Simulation summary

gas-phase dissociative electron attachment e⁻ + InMe3(thf) → InMe3⁻ + THF, thf: tetrahydrofuran
functional: B2GP-PLYP-D3(BJ)//ωB97X-D3(BJ)
remark: not checked against measurements
thermochemical threshold E$_{th}$(0 K): 0.43 eV